First-principles data

## Hg₃ZnSe₂Te₂ (R3m), on the lattice of Cd3ZnSe2Te2
GGA-PBEsol results
shear modulus (Hill average): 15.40 GPa
Young's modulus (Hill average): 42.07 GPa
elastic constant C11: 76.69 GPa
elastic constant C12: 41.22 GPa
elastic constant C13: 37.49 GPa
elastic constant C33: 84.63 GPa

## InB₂P₂Sb (P3m1)
PET-OMAD-S (machine-learned potential) results
shear modulus (Hill average): 48.50 GPa
Young's modulus (Hill average): 123.5 GPa
elastic constant C11: 144.6 GPa
elastic constant C12: 53.62 GPa
elastic constant C13: 53.96 GPa
elastic constant C33: 220.1 GPa

## Cs₅CoSeO₂ (P4/mmm)
MACE-MPA-0 (machine-learned potential) results
shear modulus (Hill average): 8.32 GPa
Young's modulus (Hill average): 21.60 GPa
elastic constant C11: 32.90 GPa
elastic constant C12: 10.06 GPa
elastic constant C13: 9.25 GPa
elastic constant C33: 37.86 GPa

## Re₃Pt₁₂Cu (P4/mmm)
SevenNet-0 (machine-learned potential) results
shear modulus (Hill average): 46.49 GPa
Young's modulus (Hill average): 131.8 GPa
elastic constant C11: 311.3 GPa
elastic constant C12: 253.9 GPa
elastic constant C13: 243.9 GPa
elastic constant C33: 291.4 GPa